PBEsol on r²SCAN+rVV10 geometries predicts that perovskite CaHfO3 ((001) film at -1% biaxial strain, space group P21/m, pseudocubic axes a ≤ b) (remark: not checked against measurements) has a mean Born effective charge of Ca along a of 2.44 e, a mean Born effective charge of Ca along b of 2.35 e, a mean Born effective charge of Ca along c of 2.46 e, a mean Born effective charge of Hf along a of 5.65 e, a mean Born effective charge of Hf along b of 5.56 e and a mean Born effective charge of Hf along c of 5.60 e.